Simulation summary

We ran r2SCAN on YPd2Ga [P63/mmc] and found that its absorptive part of the interband relative permittivity at 0.5 eV is 95, its absorptive part of the interband relative permittivity at 0.75 eV is 33, its absorptive part of the interband relative permittivity at 1 eV is 19, its absorptive part of the interband relative permittivity at 1.25 eV is 13, its absorptive part of the interband relative permittivity at 1.5 eV is 12 and its absorptive part of the interband relative permittivity at 2 eV is 8.1.
When C16H24Br2O8 [P-1] is calculated with r2SCAN+rVV10, the elastic stiffness constant C44 is 8.7 GPa, the elastic stiffness constant C55 is 8.0 GPa, the elastic stiffness constant C66 is 7.9 GPa, the elastic stiffness constant C14 is 2.2 GPa, the elastic stiffness constant C15 is 2.1 GPa and the elastic stiffness constant C16 is 2.6 GPa.
When Tl2Mn(SO4)2·6H2O (P21/c) is measured, the refractive index is 1.6041 (single crystal, at 670.8 nm, greatest principal value). We ran r2SCAN+U+rVV10 shifted to the HSE06 gap on Tutton salt Tl2Mn(SO4)2·6H2O and found that its refractive index at 589 nm in a direction 51° from the a axis is 1.66, its refractive index n_b at 589 nm is 1.67 and its n (λ = 589 nm, E at 35° to c) is 1.67.
We ran r2SCAN+rVV10 on C22H26CdN4O6 [#5] and found that its formation energy per atom is -0.3 eV per atom.